DFT results

[PBEsol on r²SCAN geometries] amorphous HfO₂ film with TiN(001) top and bottom electrodes and 5.2 × 10¹⁴ cm⁻² of extra oxygen, interstitial O (1.5 Å into the amorphous HfO2 from the electrode's outer plane; nearest its centre are O at 0.0 Å, Ti at 1.9 Å and Ti at 1.9 Å) in a stack (remark: atoms' shifts narrowly missed their lab check; one small model of the interface; the stack has a lower, rebuilt form; includes a wider rearrangement of the stack; atoms move off their sites): initial-state shift in the 1s binding energy of one nitrogen atom caused by the defect centered 3.3 Å away = -0.05 eV, initial-state shift in the 2p binding energy of one titanium atom caused by the defect centered 3.5 Å away = 0.08 eV, initial-state shift in the 1s binding energy of one oxygen atom caused by the defect centered 3.7 Å away = 0.28 eV, initial-state shift in the 1s binding energy of one nitrogen atom caused by the defect centered 3.7 Å away = -0.09 eV